At the ωB97X-D3(BJ) level, the reactant adduct in the vapor-phase ligand-exchange step GaH(CH3)2 + AlH3 → GaH2(CH3) + AlH2(CH3) (spin-zero state) shows a Ga-C distance (bond that the reaction breaks) of 1.96 Å, a Ga-C Mayer bond order (bond that the reaction breaks) of 1.07, a Al-H distance (bond that the reaction breaks) of 1.73 Å, a Al-H Mayer bond order (bond that the reaction breaks) of 0.52, a Ga-H distance (bond that the reaction forms) of 1.77 Å and a Ga-H Mayer bond order (bond that the reaction forms) of 0.41.
At the ωB97X-D3(BJ) level, the gas-phase ligand exchange GaF3 + In(CH3)3 → Ga(CH3)F2 + In(CH3)2F shows a Ga-C distance (new bond in the first product) of 1.93 Å, a Ga-C Mayer bond order (new bond in the first product) of 1.11, a Hirshfeld charge on the Ga in the first product of 0.69 e, a In-F distance (new bond in the second product) of 1.98 Å, a In-F Mayer bond order (new bond in the second product) of 0.78 and a Hirshfeld charge on the In in the second product of 0.68 e.